SiO2 on Si(001) (model 3), Si dangling bond (backed by three Si, a centre of the Pb family) near the interface, 0.9 Å into the Si from interface 1, total charge 0, reaction: Si-F → bare Si + F in a nearby bond by RPBE + transition-state theory with a kT/h prefactor (remark: one path at one site in one model; more than one step, with one saddle converged; a lower spin state wasn't relaxed; not checked against measurements) -> log10 of the forward rate per second (at 125 °C) -25.2, log10 of the forward rate per second (at 400 °C) -9.4, log10 of the reverse rate per second (at 125 °C) -1.8, log10 of the reverse rate per second (at 400 °C) 4.5